Formula	Space group	System	Theory	m$_e$* [m0]
orthorhombic In$_2$Ga$_2$AlN$_5$	C222$_1$, no. 20	uniaxial strain ∥ [010]: +0.5%	AM05	0.11